Al5Ag3 (P2/m), Al_Ag^{0} (next to 5 Ag and 7 Al), Ag-rich case, periodic cell with 32 atoms / optB88-vdW (remark: doubtful: it includes the strain energy of another functional's geometry) / formation energy: 0.3 eV
CuCa2N2 (I4/mmm), Cu_Ca^{0}, vs. pure elements, 25 atoms/cell / PET-MAD-S 1.6 (machine-learned potential) / formation energy: 4.1 eV
Mo3WSe6Te2 (Pm), V_Te^{0} (next to 2 Mo and 1 W), vs. pure elements, 24 atoms/cell / r2SCAN+rVV10 / formation energy: 2.4 eV
NiCo2Ta (P4/mmm), Co_Ni^{0}, vs. pure elements, 32 atoms/cell / r²SCAN / formation energy: 0.2 eV
AlTa2Zr3C2 (P3m1), V_Zr^{0} (site 2 of 3), vs. pure elements, 32 atoms/cell / GGA-PBEsol / formation energy: 5.6 eV
Ag3RhCa4 (R-3m), Ca_i^{0}, vs. pure elements, 32 atoms/cell / HSE (remark: doubtful: it includes the strain energy of another functional's geometry) / formation energy: 2.9 eV
BiInMg (F-43m), V_In^{0}, vs. pure elements, 24 atoms/cell / GGA-PBEsol (remark: doubtful) / formation energy: 0.4 eV
Ba4SrB3N6 (Im-3m), neutral N vacancy, 28-atom cell, from the pure elements / MACE-MPA-0 (machine-learned potential) / formation energy: 4.0 eV
LaRh6In5 (Cmmm), neutral In vacancy (site 3 of 3), 36-atom cell, from the pure elements / r²SCAN / formation energy: 2.5 eV
Ga2CoIr2FeHf2 (P-4m2), Fe_Co^{0}, vs. pure elements, 32 atoms/cell / r²SCAN (remark: doubtful) / formation energy: 0.8 eV
Ti2HfN3 (P4/nmm), Ti_Hf^{0}, vs. pure elements, 48 atoms/cell / r2SCAN+SOC (remark: doubtful: it includes the strain energy of another functional's geometry) / formation energy: -0.2 eV
AlGa3PAs3 (Pc), Ga_i^{0}, vs. pure elements, 32 atoms/cell / r²SCAN / formation energy: 2.7 eV
Ni3PdSe6 (R3), Pd_Ni^{0} (site 3 of 3), vs. pure elements, 30 atoms/cell / BEEF-vdW (remark: doubtful: it includes the strain energy of another functional's geometry) / formation energy: 0.3 eV
Zn4Ba3Si4 (Immm), Zn_i^{0}, vs. pure elements, 33 atoms/cell / r2SCAN+D3(BJ) / formation energy: 1.3 eV
Rh3Ir2 (P-1), V_Rh^{0} (site 1 of 3), Rh-rich case, periodic cell with 30 atoms / PET-OMat-S (machine-learned potential) / formation energy: 1.9 eV
RuAgKF6 (P312), K_i^{0}, vs. pure elements, 27 atoms/cell / r2SCAN+D3(BJ) (remark: doubtful: it includes the strain energy of another functional's geometry) / formation energy: -3.2 eV
TaV3Te8 (P-6m2), neutral V interstitial, 36-atom cell, from the pure elements / DFT-LDA (remark: doubtful: it includes the strain energy of another functional's geometry) / formation energy: 0.3 eV
W2MoSe2Te4 (P3m1), neutral Te vacancy (site 1 of 4), 36-atom cell, from the pure elements / DFT-LDA (remark: doubtful: it includes the strain energy of another functional's geometry) / formation energy: 2.9 eV
Ni3Ta (Pm-3n), V_Ni^{0}, Ni-rich case, periodic cell with 32 atoms / optPBE-vdW (remark: doubtful: it includes the strain energy of another functional's geometry) / formation energy: 1.1 eV
SnTi3C (Cmcm), Sn_C^{0}, vs. pure elements, 30 atoms/cell / r2SCAN+SOC / formation energy: 6.7 eV
BiSb5Se3Te6 (P3m1), Se_i^{0}, vs. pure elements, 45 atoms/cell / MS-B86bl (remark: doubtful: it includes the strain energy of another functional's geometry) / formation energy: 1.1 eV
Cd6SSe2Te3 (Cm), V_Cd^{0} (site 6 of 6), vs. pure elements, 36 atoms/cell / GGA-PBEsol / formation energy: 2.6 eV
Zn4CdMg3O8 (P3m1), V_O^{0} (site 6 of 8), vs. pure elements, 48 atoms/cell / HSE (remark: doubtful: it includes the strain energy of another functional's geometry) / formation energy: 4.9 eV
Ga2B3N5 (Cm), V_N^{0} (site 2 of 5), vs. pure elements, 30 atoms/cell / GGA-PBEsol / formation energy: 2.9 eV
Mg5CaSe6 (C2/m), V_Mg^{0} (site 3 of 3), vs. pure elements, 36 atoms/cell / GGA-PBEsol / formation energy: 4.5 eV
Zn4Ag3Rh (P4/mmm), V_Zn^{0} (next to 8 Ag and 6 Zn), vs. pure elements, 32 atoms/cell / GGA-PBEsol / formation energy: 0.7 eV
GaIn2Se2S (P3m1), V_Ga^{0} (site 1 of 2), vs. pure elements, 36 atoms/cell / r2SCAN+D3(BJ) / formation energy: 2.4 eV
MnVP2O8F2 (P-1), neutral F vacancy, 28-atom cell, from the pure elements / r2SCAN+rVV10 / formation energy: 3.3 eV
AlV4MgC2 (P-6m2), Al_V^{0} (site 1 of 2), vs. pure elements, 32 atoms/cell / LAK (remark: doubtful: it includes the strain energy of another functional's geometry) / formation energy: 1.5 eV
Sb6S2Se4Te3 (P1), Sb_Se^{0} (site 1 of 4), vs. pure elements, 30 atoms/cell / r2SCAN+D3(BJ) / formation energy: 0.8 eV
Ga3CuPd4La2 (P-4m2), Ga_Pd^{0} (site 2 of 3), vs. pure elements, 30 atoms/cell / GGA-PBEsol / formation energy: 0.4 eV
Pt5S4Se5Te (P3m1), neutral Se-on-S antisite (site 2 of 4), 45-atom cell, from the pure elements / rVV10 / formation energy: 0.1 eV